Calculated properties

thermal ALD of PtSi on Si-terminated PtSi(011) (axes b < a < c) from Pt(CH3)2(cod), then Si2H6, doses: 10 Pa for 2 s then 100 Pa for 10 s, with 5 s purges, cod: 1,5-cyclooctadiene; a mean-field microkinetic model on RPBE//rev-vdW-DF2 (worse than guessing on published processes) (remark: this model missed its lab check; growth from the precursor alone may be false; the model has no sink for the precursor's carbon, so any that stays limits growth; saturation is unsure, as dense layers rebuild the surface; no growth of PtSi, with solid C favoured; that may be false, as this functional puts deposition too far uphill; not yet steady); net Pt growth per cycle (200 °C): 0.00 atoms/nm²; net Si growth per cycle (200 °C): 0.00 atoms/nm²; net Pt growth per cycle (300 °C): 0.0057 atoms/nm²; net Si growth per cycle (300 °C): 0.0057 atoms/nm²